With VASP (HSE06 single points, Freysoldt), we obtain for the isolated Sn center in HfO2:Sn for Δμ(O) = −2 eV a thermal depth of the first trapped electron of 0.770 eV, an optical trap depth of the first electron of 1.93 eV and a binding energy E_b of 0.000 eV.